Calculated properties

r2SCAN meta-GGA predicts that YSc$_{5}$Mg$_{4}$ (space group P4/mmm, no. 123) has a states at the Fermi level per eV per atom of its element (Y 4d) of 1.05 and a states at the Fermi level per eV per atom of its element (Sc 3d) of 1.28.
r2SCAN meta-GGA gives Rh$_{2}$In$_{2}$Ga (space group Immm, no. 71) a nearest neighbours (Rh–Ga) of 2.44 Å and a nearest neighbours (Rh–In) of 2.82 Å.